Simulation summary

* KHF (C2/m, No. 12): DSH calculated direct band gap 12.65 eV
* ordered BaS0.25Se0.75 (Pmmm, No. 47): DFT (r2SCAN) (remark: without LO-TO splitting) highest phonon wavenumber at q = 0 (without LO–TO splitting) 184 cm⁻¹
* K4Na4SOSe2 (I4mm, No. 107): DFT (LDA) (remark: doubtful) harmonic average of the effective mass of holes over crystal directions 1.507 mₑ
* TiNbSi2 (Pmc2_1, No. 26): DFT-PBEsol formation energy from the elements -0.76 eV/atom